{"compound": "LiMnCl₃", "space_group": "No. 148", "system": "double counting: following, kelvin: 600", "method": "PBEsol+DMFT at 600 K", "mean lasting moment of the Mn atoms by DMFT [μB]": 4.9}